Computed values

formula	space group	system	theory	remark	result
β-Si3N4(0001) with 6.0 NH2 and 6.0 NH per nm²	-	band of the rock of NH2 bonded to Si (2 modes per cell) at the reacting site before the step N-H* + SiMe2(NMe2)2 → N-SiMe2(NMe2)* + HNMe2, 1.5 nm² cell	rev-vdW-DF2	such values missed their lab check in r2SCAN+rVV10; less sure, as it couples to atoms that were held	harmonic wavenumber (intensity-weighted mean) 869 cm-1
quartz (SiO2)	P3_221, no. 154	defect pair of lithium in an interstitial position and carbon incorporated on the oxygen sublattice, charge -1, C1 symmetry, local vibrational mode: the only one, in a phonon gap	r²SCAN	its lab check passed, but had no case like this	harmonic wavenumber 1025 cm-1
diamond cubic Si	-	defect pair of hydrogen in an interstitial position and the vacancy, charge -1, C3v symmetry, local vibrational mode: the 2nd highest of 2, a bend or wag of H across its bond to Si, 2-fold degenerate	HSE06 at r2SCAN's lattice	the ground state's spin is unsure	harmonic wavenumber (64-site cell, one k-point) 597 cm-1
bare Ru(0001)	-	band of the up-and-down vibration of H bonded to three Ru (one mode per cell) at the reacting site after the step aniline → NHPh* + H* (aniline dissociates at a bond to H), 1.0 nm² cell	r2SCAN+rVV10	such values missed their lab check in r2SCAN+rVV10; the product may have lower forms	harmonic wavenumber 1141 cm-1; harmonic wavenumber with D in place of H 807 cm-1
hydroxylated m-HfO2(-111) (2.3 terminal OH and 2.3 μ-OH per nm²)	-	band of the antisymmetric deformation of CH3 bonded to Si (4 modes per cell) at the reacting site after the step O-H* + SiMe2(NMe2)2 → O-SiMe2(NMe2)* + HNMe2, 1.3 nm² surface cell	r2SCAN+rVV10	such values missed their lab check in r2SCAN+rVV10; the product may have lower forms	harmonic wavenumber (intensity-weighted mean) 1466 cm-1; harmonic wavenumber with D in place of H 1056 cm-1
α-Al2O3	R-3c	C on Al's site next to C on Al's site, charge +2, Ci symmetry, local vibrational mode: the highest of 6, shared by the defect's C and C	r²SCAN	its lab check passed, but had no case like this	harmonic wavenumber 1494 cm-1; harmonic wavenumber (¹³C in place of ¹²C at both of the defect's C) 1452 cm-1
(111) surface of germanium covered by hydrogen atoms	-	band of the wag of AsH2 bonded to Ge (one mode per cell) at the reacting site after the step AsH3(g) + H* → AsH2* + H2(g) (at a surface Ge atom), 1.2 nm² surface cell	GGA-PBEsol	the product may have lower forms	harmonic wavenumber 551 cm-1
amorphous Ta2O5 surface carrying 4.7 × 10¹⁴ OH/cm²	-	band of the O-H stretch of OH bonded to Ta (3 modes per cell), 1.3 nm² surface cell	rev-vdW-DF2	such values missed their lab check in r2SCAN+rVV10; one small patch, and a learned potential made the glass	harmonic wavenumber (intensity-weighted mean) 3711 cm-1